Simulation summary

r2SCAN+rVV10 predicts that ThS3 (P21/m, No. 11) has a shortest S–S distance of 2.09 Å and a nearest-neighbour Th–S distance of 2.83 Å.
r²SCAN gives a neutral Ag vacancy in Ag3TaO4 (C2/c) (site 4a at 0 0 0, Ag-rich) an unrelaxed formation energy E_f of 1.03 eV.
r²SCAN gives the (101) surface of MnGaAl (P42/mmc) (ending in half a plane of Ga over Mn) a half the trace of the surface stress tensor (tensile positive) of 0.0 N/m.
r2SCAN with HSE06 band edges gives Eu on the Zn site in Zn2GaPN4 (I-4, No. 82) (site 2c at 0 0.5 0.25, in equilibrium with the phases into which the crystal would decompose) a defect formation energy with E_F halfway between the VBM and CBM of 2.87 eV.
r2SCAN+rVV10 with HSE06 band edges predicts that a Sn-on-Cd antisite in stannite Ag2CdSnS4 (in the growth that favours it most) (remark: further charges may be stable) has a defect formation energy with E_F halfway between the VBM and CBM of 0.99 eV.
r²SCAN predicts that a dilute In solute in ZrSiSe (P4/nmm) (remark: it replaces Si) has a solution enthalpy at the solid solubility limit of 0.89 eV and a solute misfit volume of 8.7 Å³ per solute atom.
r2SCAN with HSE06 band edges gives O vacancy in UO3 (Pm-3m) (remark: further charges may be stable; The perfect crystal gains by a distortion that a defect or a carrier set off in another calculation, so it is probably unstable at 0 K, and these numbers are for the undistorted form) a (2+/+) level relative to the valence band maximum of 1.89 eV, a (2+/+) level's depth below the conduction band minimum of 1.35 eV, a (+/0) level relative to the valence band maximum of 2.60 eV and a (+/0) level's depth below the conduction band minimum of 0.64 eV.
r2SCAN with HSE06 band edges gives Li on the Be site in Be2SnSiAs4 (I-4, No. 82) (site 2c at 0 0.5 0.25) a (0/-) level relative to the valence band maximum of 0.03 eV and a (0/-) level's depth below the conduction band minimum of 1.28 eV.
r²SCAN gives arsenic dissolved at low concentration in C54-TiSi2 (remark: it replaces Si; with a chemical potential of 0.0 eV for the replaced atom) a solution energy relative to the elemental solute of -0.08 eV.
r²SCAN gives the (001) surface of BeO (P42/mnm) (ending in BeO over BeO) a calculated band gap at the surface of 6.25 eV.
r2SCAN with HSE06 band edges predicts that F on O's site in In2Ti2O7 (C2/m) (site 2c at 0 0 0.5) (remark: further charges may be stable) has an emission linewidth at 300 K for hole capture by the 0 charge state of 0.65 eV.
r2SCAN+rVV10 gives a (10-14)-oriented surface of LaZnSbS (R-3m, No. 166) (terminated by ZnS over LaSb) a surface energy of 0.50 J/m2.